First-principles data

Formula  Case  Theory  Remark  Initial-state O 1s binding energy relative to the average for oxygen in the defect-free film [eV]  O 1s binding energy shift without final-state effects, relative to the same atom in the absence of the defect [eV]
amorphous In-Zn oxide (In:Zn = 1:5)  O atom (bonded to 1 In and 3 Zn; to 2 In and 3 Zn without the defect; 3.92 Å from the defect) at interstitial H (charge +1; as a hydroxyl; nearest metals Zn at 2.4 Å, Zn at 2.5 Å, Zn at 2.6 Å, Zn at 2.6 Å and Zn at 2.7 Å)  r2SCAN meta-GGA  not checked against measurements; a learned potential made the glass; includes a lasting rearrangement of the glass; without the cell's charged background, about 0.2 eV higher per unit of positive charge; with the core hole its sign may differ  -0.20  -0.06